Calculations on gaseous VS2 (name: vanadium disulfide) with binary-encounter-Bethe (BEB) theory on Hartree-Fock orbitals with an ωB97M-V threshold (remark: not checked against measurements; its ionization threshold is unsure; Hartree-Fock's electronic state may differ from DFT's) yield a total electron-impact ionization cross section Q_ion(70 eV) of 10.6 Å², a total electron-impact ionization cross section Q_ion(100 eV) of 10.1 Å², a total electron-impact ionization cross section Q_ion(200 eV) of 7.81 Å², a total electron-impact ionization cross section Q_ion(500 eV) of 4.53 Å² and a total electron-impact ionization cross section Q_ion(1000 eV) of 2.74 Å².

Calculations on gaseous TiCl2(OEt) (name: dichloro(ethoxo)titanium) with binary-encounter-Bethe (BEB) theory on Hartree-Fock orbitals with an ωB97M-V threshold (remark: not checked against measurements; Hartree-Fock's electronic state may differ from DFT's) yield a total electron-impact ionization cross section Q_ion(70 eV) of 16.2 Å², a total electron-impact ionization cross section Q_ion(100 eV) of 15.9 Å², a total electron-impact ionization cross section Q_ion(200 eV) of 12.7 Å², a total electron-impact ionization cross section Q_ion(500 eV) of 7.54 Å² and a total electron-impact ionization cross section Q_ion(1000 eV) of 4.59 Å².

Calculations on gaseous Sn(OAc)2 (name: bis(acetato)tin) with binary-encounter-Bethe (BEB) theory on Hartree-Fock orbitals with an ωB97M-V threshold (remark: not checked against measurements) yield a total electron-impact ionization cross section Q_ion(70 eV) of 16.5 Å², a total electron-impact ionization cross section Q_ion(100 eV) of 16.6 Å², a total electron-impact ionization cross section Q_ion(200 eV) of 13.8 Å², a total electron-impact ionization cross section Q_ion(500 eV) of 8.42 Å² and a total electron-impact ionization cross section Q_ion(1000 eV) of 5.19 Å².

Calculations on gaseous WF3(NH2) (name: amidotrifluorotungsten) with binary-encounter-Bethe (BEB) theory on Hartree-Fock orbitals with an ωB97M-V threshold (remark: not checked against measurements; Hartree-Fock's electronic state may differ from DFT's) yield a total electron-impact ionization cross section Q_ion(70 eV) of 8.78 Å², a total electron-impact ionization cross section Q_ion(100 eV) of 9.17 Å², a total electron-impact ionization cross section Q_ion(200 eV) of 8.11 Å², a total electron-impact ionization cross section Q_ion(500 eV) of 5.22 Å² and a total electron-impact ionization cross section Q_ion(1000 eV) of 3.29 Å².

Calculations on gaseous AsH2(SiMe3) (name: (trimethylsilyl)arsine) with binary-encounter-Bethe (BEB) theory on Hartree-Fock orbitals with an ωB97M-V threshold (remark: not checked against measurements) yield a total electron-impact ionization cross section Q_ion(70 eV) of 16.7 Å², a total electron-impact ionization cross section Q_ion(100 eV) of 15.8 Å², a total electron-impact ionization cross section Q_ion(200 eV) of 12.0 Å², a total electron-impact ionization cross section Q_ion(500 eV) of 6.83 Å² and a total electron-impact ionization cross section Q_ion(1000 eV) of 4.08 Å².

Calculations on gaseous 1,4-C6H4F2 (name: 1,4-difluorobenzene) with binary-encounter-Bethe (BEB) theory on Hartree-Fock orbitals with an ωB97M-V threshold (remark: not checked against measurements) yield a total electron-impact ionization cross section Q_ion(70 eV) of 12.5 Å², a total electron-impact ionization cross section Q_ion(100 eV) of 12.6 Å², a total electron-impact ionization cross section Q_ion(200 eV) of 10.6 Å², a total electron-impact ionization cross section Q_ion(500 eV) of 6.55 Å² and a total electron-impact ionization cross section Q_ion(1000 eV) of 4.05 Å².

Calculations on gaseous LaEtCl2 (name: dichloro(ethyl)lanthanum) with binary-encounter-Bethe (BEB) theory on Hartree-Fock orbitals with an ωB97M-V threshold (remark: not checked against measurements; Hartree-Fock's electronic state may differ from DFT's) yield a total electron-impact ionization cross section Q_ion(70 eV) of 17.1 Å², a total electron-impact ionization cross section Q_ion(100 eV) of 16.4 Å², a total electron-impact ionization cross section Q_ion(200 eV) of 12.7 Å², a total electron-impact ionization cross section Q_ion(500 eV) of 7.28 Å² and a total electron-impact ionization cross section Q_ion(1000 eV) of 4.37 Å².

With binary-encounter-Bethe (BEB) theory on Hartree-Fock orbitals with an ωB97M-V threshold, we obtain for gaseous Si2Br6 (name: hexabromodisilane) (remark: not checked against measurements) a total electron-impact ionization cross section Q_ion(70 eV) of 27.3 Å², a total electron-impact ionization cross section Q_ion(100 eV) of 25.7 Å², a total electron-impact ionization cross section Q_ion(200 eV) of 19.2 Å², a total electron-impact ionization cross section Q_ion(500 eV) of 10.8 Å² and a total electron-impact ionization cross section Q_ion(1000 eV) of 6.38 Å².

With binary-encounter-Bethe (BEB) theory on Hartree-Fock orbitals with an ωB97M-V threshold, we obtain for gaseous MoOS (name: oxosulfidomolybdenum) (remark: not checked against measurements; Hartree-Fock's electronic state may differ from DFT's) a total electron-impact ionization cross section Q_ion(70 eV) of 9.47 Å², a total electron-impact ionization cross section Q_ion(100 eV) of 9.18 Å², a total electron-impact ionization cross section Q_ion(200 eV) of 7.32 Å², a total electron-impact ionization cross section Q_ion(500 eV) of 4.33 Å² and a total electron-impact ionization cross section Q_ion(1000 eV) of 2.64 Å².

With binary-encounter-Bethe (BEB) theory on Hartree-Fock orbitals with an ωB97M-V threshold, we obtain for gaseous ZrCl3(SMe) (name: trichloro(methanethiolato)zirconium) (remark: not checked against measurements; Hartree-Fock's electronic state may differ from DFT's) a total electron-impact ionization cross section Q_ion(70 eV) of 18.6 Å², a total electron-impact ionization cross section Q_ion(100 eV) of 17.9 Å², a total electron-impact ionization cross section Q_ion(200 eV) of 13.9 Å², a total electron-impact ionization cross section Q_ion(500 eV) of 8.04 Å² and a total electron-impact ionization cross section Q_ion(1000 eV) of 4.84 Å².

With binary-encounter-Bethe (BEB) theory on Hartree-Fock orbitals with an ωB97M-V threshold, we obtain for gaseous MoCl(OH) (name: chloro(hydroxo)molybdenum) (remark: not checked against measurements; Hartree-Fock's electronic state may differ from DFT's) a total electron-impact ionization cross section Q_ion(70 eV) of 9.79 Å², a total electron-impact ionization cross section Q_ion(100 eV) of 9.60 Å², a total electron-impact ionization cross section Q_ion(200 eV) of 7.74 Å², a total electron-impact ionization cross section Q_ion(500 eV) of 4.62 Å² and a total electron-impact ionization cross section Q_ion(1000 eV) of 2.82 Å².

Calculations on gaseous VO2 (name: vanadium dioxide) with binary-encounter-Bethe (BEB) theory on Hartree-Fock orbitals with an ωB97M-V threshold (remark: not checked against measurements; its ionization threshold is unsure; Hartree-Fock's electronic state may differ from DFT's) yield a total electron-impact ionization cross section Q_ion(70 eV) of 5.73 Å², a total electron-impact ionization cross section Q_ion(100 eV) of 5.96 Å², a total electron-impact ionization cross section Q_ion(200 eV) of 5.28 Å², a total electron-impact ionization cross section Q_ion(500 eV) of 3.41 Å² and a total electron-impact ionization cross section Q_ion(1000 eV) of 2.15 Å².